Calculated properties

Formula; Symmetry; Theory; Theoretical onset–gap separation (E_onset − E_gap) [eV]; Direct absorption edge (α = 10 μm⁻¹) [eV]; Direct absorption coefficient at 589 nm [per μm]; Ideal solar cell efficiency for a 0.5 μm thick absorber with direct absorption only [%]
Ca3C3Se; P1; r2SCAN shifted to the HSE06 gap; 0.64; 2.52; 1.9; 13.6
VPS4; P-1; r2SCAN+rVV10 shifted to the HSE06 gap; 0.27; 3.59; 0.00; 10.1
monoclinic Ba₂MnTaO₆; C2/c; r2SCAN+U shifted to the HSE06 gap; 0.10; 3.10; 0.00; 7.6
trigonal Bi₄SnS₇; P-3m1; r2SCAN+rVV10 shifted to the HSE06 gap; 0.37; 1.90; 15; 23.9